Computed values

- a-InGaZnO4 (cooling rate 270 K/ps), Zn atom (bonded to 4 O; 2.58 Å from the defect) at interstitial H (charge -1; as a hydroxyl; nearest metals Ga at 2.5 Å, Zn at 2.6 Å, Zn at 2.7 Å, In at 2.7 Å and Zn at 2.8 Å): r2SCAN (remark: such values missed their lab check; a learned potential made the glass; it may ionize in a larger cell; metals trap two of the electrons, and in HSE06 such forms are almost never as stable as charge +1; includes a lasting rearrangement of the glass) quadrupole coupling C_Q of ⁶⁷Zn -22.5 MHz, field-gradient asymmetry η 0.27
- orthorhombic-phase (100) Hf0.5Zr0.5O2 on top of a-SiO2, O atom (bonded to 3 Si at 1.75 to 1.82 Å; 4.5 Å from the defect's centre; 5.1 Å into the amorphous SiO2 from the interface) at an O vacancy (charge +2; 3.3 Å into the amorphous SiO2 from the interface) in a stack: HSE06 ΔSCF (remark: atoms' shifts narrowly missed their lab check; one small model of the interface; the alloy is an ordered stand-in; includes this model's interface dipole) core-level O 1s binding-energy shift (relative to the mean line inside the orthorhombic Hf0.5Zr0.5O2 without the defect) 5.01 eV
- C in Fd-3m, interstitial N, charge 0, spin 1/2, about C2v symmetry: HSE06 net spin on all the C atoms 0.99 electrons, net spin on all the N atoms 0.01 electrons
- a shorted capacitor of tetragonal (P4mm) BaTiO3 (001) between Cr(001) electrodes, 16 cation planes thick, ending in TiO2 below and BaO above, bcc Cr strained to fit the film, single domain, polarized away from the top interface, planes counted from the interface that the polarization points away from: r²SCAN+rVV10 (remark: not checked against measurements; an interface reacted) out-of-plane polar cation-anion offset in cation plane 1 0.61 Å, out-of-plane polar cation-anion offset in cation plane 2 0.27 Å, out-of-plane polar cation-anion offset in cation plane 3 0.21 Å, out-of-plane polar cation-anion offset in cation plane 4 0.20 Å, out-of-plane polar cation-anion offset in cation plane 5 0.16 Å, out-of-plane polar cation-anion offset in cation plane 6 0.17 Å
- freestanding (10-10)-oriented α-Ga2O3 (corundum structure, R-3c) film 6 cation layers thick, indexing cell: 5.0 × 5.0 × 13.4 Å, adsorbates: none: PBEsol on r²SCAN+rVV10 geometries (remark: not checked against measurements) surface energy (mean of both faces) 1.57 J/m2, energy relative to the bulk β (C2/m) phase 571.9 meV per cation, energy of the crystal that it was cut from relative to the bulk β (C2/m) phase 24.7 meV per cation, magnitude of the difference between its faces' vacuum levels 0.00 eV
- gaseous GaMe2Et, name: ethyldimethylgallium: binary-encounter-Bethe (BEB) theory on Hartree-Fock orbitals with an ωB97M-V threshold (remark: not checked against measurements) total electron-impact ionization cross section at 70 eV 14.8 Å², total electron-impact ionization cross section at 100 eV 14.4 Å², total electron-impact ionization cross section at 200 eV 11.5 Å², total electron-impact ionization cross section at 500 eV 6.85 Å², total electron-impact ionization cross section at 1000 eV 4.23 Å²
- amorphous InGaZnO_x (In/Ga/Zn molar ratio 1/4/1), O atom (bonded to 2 Ga and 1 Zn; 2.80 Å from the defect) at interstitial H (charge -1; as a hydroxyl; nearest metals Ga at 2.4 Å, Zn at 2.5 Å, Zn at 2.5 Å, Ga at 2.8 Å and In at 3.0 Å): LAK on r²SCAN geometries (remark: such values missed their lab check; a learned potential made the glass; it may ionize in a larger cell; metals trap two of the electrons, and in HSE06 such forms are almost never as stable as charge +1) quadrupole coupling C_Q of ¹⁷O 5.49 MHz
- N_Si in PtSi(011) (Si termination, depth 1.9 Å), unit cell with b < a < c, N leaves the site during geometry optimization: RPBE on rescaled rev-vdW-DF2 geometries (remark: the same calculation in rev-vdW-DF2 missed its lab check on pure metals; metastable, as a structure with a displaced host atom lies lower) substitution energy (N taken from gaseous NH3 minus 3/2 H2, Si returned to solid Si) 3.55 eV